Computed values

bare Al(111), ordered monolayer of the sulfonic acid C6H6O3S (R-SO3H → RSO3* + ½ H2, R = phenyl), 4.84 molecules per nm², 2 per cell by r²SCAN+rVV10 on rev-vdW-DF2 geometries (remark: not checked against measurements; a thicker slab binds a little more weakly) -> monolayer formation energy per molecule from the uncoated substrate and the vapor (negative values favorable) -2.31 eV
C (Fd-3m), Ge_C-S_C pair, charge -1, spin 1/2, about Cs symmetry, nucleus: S with 3 C at 1.71 to 1.97 Å and 1 Ge at 1.98 Å, part of the defect, 1.97 Å from the atom with the most spin by r²SCAN on HSE06 geometries -> C_Q(³³S) -18.0 MHz, site spin magnetisation (Voronoi-cell integration) 0.256 electrons
a-Nb2O5, reaction Nb-O + H2 → Nb-H + H-O of one molecule with one Nb-O bond, at one 1.89 Å bond picked as typical, with the attacked Nb bonded to 7 O, and the leaving O to 2 Nb at an angle of 139° to the bond, in the product by r²SCAN+rVV10 (remark: a learned potential made the glass; other bonds change too; reducing the cations instead may be far more favourable; the attacked bond doesn't fully break) -> interatomic distance from the attacked Nb center to the leaving-group O 2.13 Å, internuclear distance r between the target niobium and the molecule's hydrogen atom that attacks it 1.70 Å, internuclear distance r between the attacking and transferred H atoms of the molecule 2.11 Å, O(leaving)–H(transferred) distance 0.98 Å
wurtzite AlN (P63mc), Sc on Al's site next to interstitial N, charge -1 by DFT-r2SCAN -> Bader atomic charge at a single N site (distance to defect centre: 1.0 Å) -1.48 e, Bader atomic charge at a single N site (distance to defect centre: 1.5 Å) -1.48 e, average net Bader charge of 2 nitrogen atoms at a distance of 2.4 Å from the defect centre -2.28 e, Bader atomic charge at a single Al site (distance to defect centre: 2.4 Å) 2.42 e, Bader atomic charge at a single Al site (distance to defect centre: 2.5 Å) 2.39 e, Bader atomic charge at a single N site (distance to defect centre: 2.9 Å) -2.29 e
B2H6 on clean monoclinic HfO2(001), coverage 0.95 per nm², intact by r²SCAN+rVV10 (remark: the surface is metastable, as it has a lower form; at best metastable, as a reacted form is lower in r2SCAN+rVV10; a bond of the surface opens) -> minimum H-Hf distance between adsorbate H and surface Hf 2.20 Å, largest B-H bond length change upon adsorption 0.034 Å
adsorbate-free W (110) facet, C atom (bonded to 3 H and N; one of 8 alike) of intact adsorbed Zr(NMe2)4, coverage 0.88 per nm² by r²SCAN on r²SCAN+rVV10 geometries (remark: at best metastable, as a reacted form is lower) -> Bader atomic charge q(C) in the electronic ground state 0.27 e, Bader atomic charge q(C) in the core-hole final state, hole charge counted -0.81 e, adsorbate Bader electron gain in the core-hole state (overstates charge transfer) 0.58, full span of initial-state C 1s XPS shifts within the set of like atoms (highest − lowest) 0.48 eV
single Rh adatom at an Sn-substituted A-type step of Rh(111), with every second edge atom replaced by Sn by transition-state theory on PBEsol (remark: the same calculation in r2SCAN+rVV10 missed its lab check on barriers; the added element's arrangement is assumed; the prefactor is assumed, and may be tenfold off) -> Γ_ex per path for step descent at 25 °C 6.6e+09 s⁻¹, Γ_ex per path for step descent at 100 °C 2.4e+10 s⁻¹, Γ_ex per path for step descent at 250 °C 1e+11 s⁻¹
GaAlSb2 (P-4m2), Ti_i, an ordered alloy by DFT-HSE06 (remark: a lower state may be missing; spin-orbit coupling matters here, and is left out; less sure for a partly filled d or f shell; a charge may not be stable; this method missed its lab check) -> trap level E_t − E_v (2+/+) 0.24 eV, trap depth E_c − E_t (2+/+) 0.85 eV
a bilayer of ZrSSe (S-Zr-Se from the bottom) on PtSe2 in AbC BaC stacking, sites lettered from the bottom, anions in capitals, strained to a common lattice by DFT (LDA) (remark: not checked against measurements) -> valence band edge referenced to the upper vacuum level -5.866 eV, vacuum-aligned CBM (top-side vacuum reference) -5.485 eV
hafnon (HfSiO4), F_O-Y_Hf pair, charge -1, spin 1/2, about Cs symmetry, nucleus: Hf with 7 O at 2.10 to 2.23 Å and 1 F at 2.34 Å, 3.3 Å from the atom with the most spin by r²SCAN on HSE06 geometries (remark: this charge is never the stable one) -> site spin magnetisation (Voronoi-cell integration) 0.018 electrons
hydroxyl-terminated β-Ga2O3(010), 5.8 terminal OH and 5.8 bridging OH per nm², reaction O-H* + O-Ga(OH)2* → (O)2Ga(OH)* + H2O (condensation; following O-H* + GaMe3 → O-GaMe2* + CH4 and then O-GaMe2* + H2O → O-GaMe(OH)* + CH4 and then O-GaMe(OH)* + H2O → O-Ga(OH)2* + CH4; the grafted Ga is bonded to one O and one OH of the surface), 1.37 nm² cell by r²SCAN+rVV10 (remark: may be largely strain) -> zero-point energy correction to the reaction energy to the separated products -0.12 eV
greenockite (CdS), Bi_S by DFT-HSE06 (remark: a further charge may be stable; not checked against measurements) -> highest stable charge state 3 e, lowest thermodynamically stable charge state -1 e
cyclo[CH(SiI3)CHCHCHCH](a) → cyclo[CH(SiI2)CHCHCHCH](a) + I(a) step on a Mo5Si3(110) slab with Si termination by optB88-vdW//rev-vdW-DF2 (remark: the same calculation in rev-vdW-DF2 missed its lab check; an earlier saddle may be higher) -> forward barrier E_a,fwd, referenced to the adsorbed reactant 0.36 eV, transition-state level on the energy profile, with the gas-phase reactant as zero -1.53 eV
Ti2AlN (P63/mmc), Ta migration by the vacancy mechanism, on Al's site, paired with a vacancy of Al by PBEsol on r²SCAN geometries (remark: the same calculation in r2SCAN missed its lab check) -> E_a for diffusion at constant c_v 0.90 eV
Sr in place of Hf paired with a vacancy of O at the 180° domain wall on (100) in polar orthorhombic (Pca21) Hf0.5Zr0.5O2, with the tetragonal pattern reversed and the polar layers in register, cations ordered in planes that alternate along c, charge 0, defect at (0, 0, 0) and (0.25, -0.25, 0.25) of the non-polar parent's cell, 3-fold O site, one defect per 51 Å² of wall, wall moving with oxygen crossing the cation plane by HSE06 on r²SCAN+rVV10 geometries (remark: not checked against measurements; the wall slides freely from some places; a well on the path isn't counted) -> maximum cumulative energy rise as the domain wall passes the defect, easier direction 1.515 eV, overall activation energy for the domain wall to cross the defect, harder direction 1.522 eV
amorphous multicomponent oxide with In, Ga and Zn cations in a mole ratio of 1:4:1, O atom (bonded to 2 In and 1 Ga at 1.94 to 2.12 Å), defect-free, quenched sample 5 by DFT-r2SCAN (remark: such values missed their lab check; a learned potential made the glass) -> ¹⁷O quadrupolar coupling constant C_Q 3.72 MHz, η (EFG) 0.76
Ge(100)(2×1) with two Br atoms per dimer (one on each Ge), etch step (*Ge)2GeBr2 → the surface without it + GeBr2(g) (GeBr2 leaving; once the site has reacted with 1 Br2), 1.28 nm² cell by HSE06-D3(BJ)//r²SCAN+rVV10 (remark: r2SCAN+rVV10 missed its lab check on desorption; includes the strain of a crowded layer; one ligand starts as a bridge to another atom; other bonds change too) -> E_des of the gaseous product 0.50 eV
BN (F-43m), C_B-Mg_B pair, in its lowest form at each charge by DFT-r2SCAN (remark: not checked against measurements) -> charge-state -2 relaxation volume, Fermi level pinned to the valence band edge 14.2 Å^3, relaxation volume for q = -2, E_F at the CBM 13.1 Å^3, biaxial strain coefficient of the defect formation energy ((001) plane, tensile positive), lowest value over all orientations, charge state -2, Fermi energy at the valence-band edge -592 meV/%, maximum dE_f/dε over defect orientations for biaxial tensile strain in the (001) plane, q = -2, E_F at the VBM -501 meV/%, minimum ∂E_form/∂ε over orientations, uniaxial tension along [110] with lateral relaxation, charge state -2, Fermi level at E_v -367 meV/%, formation energy change per unit tensile strain under [110] uniaxial stress, highest value over orientations, q = -2, E_F at the valence band maximum -155 meV/%
gaseous LuMe3, name: trimethyllutetium by binary-encounter-Bethe (BEB) theory on G0W0 levels//ωB97X-D3(BJ) (remark: not checked against measurements) -> electron collisional ionisation rate coefficient in a Maxwellian plasma with kT_e = 2 eV 6.5e-16 m³/s, electron collisional ionisation rate coefficient in a Maxwellian plasma with kT_e = 3 eV 4.5e-15 m³/s, electron collisional ionisation rate coefficient in a Maxwellian plasma with kT_e = 5 eV 2.6e-14 m³/s, electron collisional ionisation rate coefficient in a Maxwellian plasma with kT_e = 10 eV 1.2e-13 m³/s
ferroelectric Pca2_1 Hf0.5Zr0.5O2(001) film sandwiched between Ti-terminated TiN(111) electrodes under short-circuit conditions, 8 cation planes thick, ordered alloy, rock-salt TiN strained to fit the film, abrupt single-domain model, polarization counted from cubic fluorite, polarized from bottom to top, with one added H atom between cation planes 2 and 3 from the bottom, one per 79 Å², neutral cell by LDA on r²SCAN+rVV10 geometries (remark: not checked against measurements; the defect may be spread over several sites; the film became distorted at an interface) -> ΔE_f(added H), H2 reference at 0 K, uncorrected 0.47 eV
near-interface oxygen vacancy in a-La2O3/a-HfO2, 0.5 Å into the amorphous La2O3 from interface 1, total charge 0, reaction: the O vacancy + H2 → 2 H on its cations by DFT-r2SCAN (remark: one path at one site in one model; the start was held apart, and is no minimum; the H2 is bound to the site; not checked against measurements) -> energy change from the isolated neutral site and gaseous H2 to the initial state 0.27 eV
4-layer stack of MoSi2N4 in AbBcBbA BcCaCcB CaAbAaC BcCaCcB stacking, sites lettered from the bottom, anions in capitals by r²SCAN+rVV10 (remark: not checked against measurements) -> E_b per interface 26.80 meV/Å², change in electrostatic potential from the bottom vacuum to the top vacuum 132.4 mV, out-of-plane 2D polarisation (positive upwards) 1.172 pC/m
amorphous InGaZnO4 (cooled at 3 K/ps), H on metal at an O vacancy holding one H (charge +1) by DFT-r2SCAN (remark: such values missed their lab check, which had only other elements; a learned potential made the glass; some sites include a lasting rearrangement of the glass) -> ⟨abs(C_Q)⟩ of ²H over 7 sites bonded to 1 In and 1 Zn 0.051 MHz
gas-phase dissociation Cu(nacnac)(SMe2) → Cu(nacnac) + Me2S, nacnac: N,N'-dimethyl-2,4-pentanediiminato by ωB97M-V//ωB97X-D3(BJ) (remark: not checked against measurements) -> bond dissociation energy (BDE) at 0 K 0.94 eV
gaseous MoO2(Me-amd), name: (N,N'-dimethylacetamidinato)dioxomolybdenum by binary-encounter-Bethe (BEB) theory on Hartree-Fock orbitals with an ωB97M-V threshold (remark: not checked against measurements) -> electron collisional ionisation rate coefficient in a Maxwellian plasma with kT_e = 2 eV 3.8e-16 m³/s, electron collisional ionisation rate coefficient in a Maxwellian plasma with kT_e = 3 eV 2.9e-15 m³/s, electron collisional ionisation rate coefficient in a Maxwellian plasma with kT_e = 5 eV 2e-14 m³/s
bixbyite Y2O3, Si_Y-V_O pair, charge +2, spin 1/2, on the Y site with 6 O at a mean 2.28 Å, about C1 symmetry, nucleus: Y with 5 O at 2.19 to 2.41 Å, 4.08 Å from the atom with the most spin by DD-PBE0 on HSE06 geometries (remark: hardly checked against measurements for such a metal; the orbital term is left out, and may be large; the isotropic part lacks core polarization) -> A_iso(⁸⁹Y) -78.2 MHz, A_dip(⁸⁹Y) (A∥ = A_iso + 2A_dip) -5.23 MHz
cation-codoped polar orthorhombic HfO2 containing Ga (9.38% of cation sites) and V (9.38% of cation sites), stress-free, one quasi-random Hf26Ga3V3O64 cell by DFT-r2SCAN (remark: not checked against measurements) -> theoretical energy band gap (counting any defect levels) 2.18 eV
AlAs (F-43m), under a constant hydrostatic pressure of 8 GPa, in tension along [111], other stresses relaxed, stress and strain counted from the hydrostatic state by DFT-r2SCAN (remark: not checked against measurements) -> ideal strength in tension (first peak of the true stress vs. strain curve) 24.7 GPa, nominal tensile strain at the stress maximum 22.5 %
Si3≡C• dangling bond near the SiO2/4H-SiC polar-face interfaces, model 3, 0.7 Å into the 4H-SiC from interface 2, the C face, (000-1), of 4H-SiC against SiO2, total charge 0, reaction: C-H → bare C + H in a nearby bond by DFT-r2SCAN (remark: one path at one site in one model; the bonds that change differ from those named; the same calculation in HSE06 missed its lab check) -> forward activation energy 3.63 eV, barrier height for the reverse reaction 0.30 eV, total-energy change from initial to final state 3.33 eV
β-Si3N4(0001) with 6.0 NH2 and 6.0 NH per nm², loss peak (mostly the N-C stretch of CH2 bonded to C and N) in the infrared difference spectrum (after less before, reacting groups only, field normal to the surface, 20 cm-1 line width) of the step N-Hf(NH2)(NEtMe)2* + NH3 → N-Hf(NH2)2(NEtMe)* + HNEtMe (earlier: Hf(NEtMe)4 binds at N-H and loses NEtMe as HNEtMe, then NH3 replaces the grafted group's NEtMe with NH2, releasing HNEtMe), 1.5 nm² cell by r²SCAN+rVV10 (remark: not checked against measurements; the product may have lower forms) -> infrared (IR) absorption intensity lost per simulation cell, as for one line of the same height 9.4 km/mol
antipolar orthorhombic Pbca ZrO2 with a lanthanum cation fraction of 12.5% and a compensating oxygen-vacancy concentration of 3.12% of O sites, clamped to the polar phase's (111) plane at +2% biaxial strain, in its own lowest orientation, one quasi-random Zr28La4O62 cell by DFT-PBEsol (remark: not checked against measurements) -> theoretical energy band gap (counting any defect levels) 3.52 eV
gaseous MoH(EtCp)2 by ωB97M-V//ωB97X-D3(BJ) -> GS spin multiplicity 2